First-principles data

With r2SCAN+rVV10, we obtain for free-standing h-BN monolayer with an I adatom (remark: the conduction band edge is a weakly bound state; such values missed their lab check) a trap depth Ec − Et (+1/0) of 6.10 eV and a trap depth Ec − Et (0/−1) of 2.95 eV.
With HSE06 (relaxed in HSE06), we obtain for interstitial O in amorphous InGaZnO4 (cooled at 3 K/ps) (at a site where it rests at charge 0 as a peroxide ion, with O bonded to Ga at 1.98 Å, In at 2.39 Å, In at 2.48 Å, and O bonded to Zn at 2.09 Å, Zn at 2.12 Å, Ga at 2.13 Å) (remark: a learned potential made the glass; not checked against measurements, and a related check on crystals missed; one site in one model; includes a lasting rearrangement of the glass) a trap depth Ec − Et (−1/−2) of 1.27 eV, a trap level Et − Ev (0/−2) of 1.90 eV and a trap level Et − Ev (−1/−2) of 1.42 eV.
With DD-PBE0, we obtain for Cl occupying the oxygen site in amorphous 2:3:1 In-Ga-Zn oxide (on a fourfold-coordinated O site with Ga (1.94, 2.06 Å) and In (2.23, 2.37 Å) neighbors in the defect-free host) (remark: a learned potential made the glass; not checked against measurements; one site in one model; includes a lasting rearrangement of the glass) a trap depth Ec − Et (+1/−1) of 0.35 eV.
Calculations on N occupying the oxygen site in amorphous 4:1:1 In-Ga-Zn oxide (In–O bond distances of 2.07, 2.10 and 2.23 Å at this oxygen site before the defect is introduced) with HSE06 (relaxed in HSE06) (remark: a learned potential made the glass; not checked against measurements, and a related check on crystals missed; one site in one model) yield a trap depth Ec − Et (+1/0) of -0.14 eV, a trap depth Ec − Et (0/−1) of 0.37 eV, a trap level Et − Ev (+1/−1) of 2.11 eV, a trap level Et − Ev (+1/0) of 2.37 eV and a trap level Et − Ev (0/−1) of 1.85 eV.
With HSE06 (relaxed in HSE06), we obtain for Cl on O's site in amorphous In-Ga-Zn oxide (In:Ga:Zn = 1:3:6) (at an O site originally bonded to Ga at 1.82 Å, Zn at 1.87 Å, Zn at 1.94 Å) (remark: a learned potential made the glass; not checked against measurements; one site in one model; the ion has left its site, so it's more like an interstitial near a neutral vacancy) a trap depth Ec − Et (+1/−1) of 0.05 eV.
With HSE06, we obtain for amorphous indium gallium zinc oxide (In:Ga:Zn = 3:1:2 in atomic ratio) with interstitial hydrogen (avg. over sites) (remark: a learned potential made the glass; not checked against measurements; the RPA puts such levels lower in energy; some of its traps are shallow in r2SCAN, and may ionise in a larger cell) a trap depth Ec − Et (+1/−1) of -0.93 eV and a depth of the ε(+1/-1) transition level below the CBM, after any downhill hop at each charge of -0.93 eV.
With r2SCAN, we obtain for hydrogen interstitial (H_i) in amorphous Ga-Zn oxide with Ga:Zn = 2:1 (simulation cell of 168 atoms, sample ID 2) (remark: a learned potential made the glass; not checked against measurements; the RPA puts such levels lower in energy) an energy below the CB edge at which the formation energies of the most stable +1 site and the most stable -1 site cross (hydride only for charge -1) of -0.56 eV and a depth of the thermodynamic transition level ε(+1/-1) below the CBM, using the most stable site for each charge of -0.17 eV.
With HSE06, we obtain for oxygen interstitial (O_i) in amorphous In-Zn oxide with In:Zn = 5:1 (site where the 0 charge state forms a peroxide anion, each O coordinated to two In, at 2.12 and 2.19 Å for one O and 2.18 and 2.42 Å for the other) (remark: a learned potential made the glass; not checked against measurements, and a related check on crystals missed; the RPA puts such levels lower in energy; one site in one model) a trap depth Ec − Et (0/−2) of 0.23 eV.
Calculations on F on O's site in amorphous In-Ga-Zn oxide (In:Ga:Zn = 1:1:2) (at an O site originally bonded to Ga at 1.82 Å, Zn at 1.96 Å, Zn at 1.97 Å) with r2SCAN (remark: a learned potential made the glass; not checked against measurements; one site in one model; in a larger cell the conduction band may take its electrons) yield a trap depth Ec − Et (+1/−1) of -1.14 eV.
With HSE06, we obtain for interstitial H in amorphous In-Ga-Zn oxide (In:Ga:Zn = 3:1:1) (168-atom sample no. 2) (remark: a learned potential made the glass; not checked against measurements; the RPA puts such levels lower in energy; the trap may ionise in a larger cell) a depth of the thermodynamic transition level ε(+1/-1) below the CBM, using the most stable site for each charge of -0.90 eV.
Calculations on nitrogen substituting for oxygen in amorphous indium gallium oxide with In:Ga = 2:1 (on a fourfold-coordinated O site with Ga (1.92, 1.93 Å) and In (2.12, 2.17 Å) neighbors in the defect-free host) with r2SCAN (remark: a learned potential made the glass; not checked against measurements, and a related check on crystals missed; a single hole may be bound too weakly; one site in one model) yield a trap depth Ec − Et (+1/0) of 0.88 eV, a trap depth Ec − Et (0/−1) of 0.86 eV, a trap level Et − Ev (+1/0) of 0.62 eV and a trap level Et − Ev (0/−1) of 0.65 eV.
Calculations on oxygen interstitial (O_i) in amorphous Ga-Zn oxide with Ga:Zn = 1:5 (site where the 0 charge state forms a peroxide anion, one O coordinated to three Zn at 2.01, 2.05 and 2.08 Å, the other to two Zn at 2.00 and 2.14 Å) with r2SCAN (remark: a learned potential made the glass; not checked against measurements, and a related check on crystals missed; the RPA puts such levels lower in energy; one site in one model; includes a lasting rearrangement of the glass) yield a trap depth Ec − Et (0/−2) of 0.89 eV.
Calculations on O-site vacancy in 1:1 In:Ga amorphous oxide (cation atomic ratio) (avg. over sites) with DD-PBE0 (remark: a learned potential made the glass; not checked against measurements; some of its traps are shallow in r2SCAN, and may ionise in a larger cell) yield a trap depth Ec − Et (+2/0) of 0.12 eV, a depth of the ε(+2/0) transition level below the CBM, after any downhill hop at each charge of 0.06 eV and a +2/0 transition level below the conduction band, with both charges kept at one site of 0.41 eV.
With HISS, we obtain for interstitial H in amorphous In-Ga-Zn oxide (In:Ga:Zn = 3:2:1) (mean over sites) (remark: a learned potential made the glass; not checked against measurements) a (+1/-1) transition level below the conduction band minimum (only hydride configurations counted for charge -1) of -0.66 eV.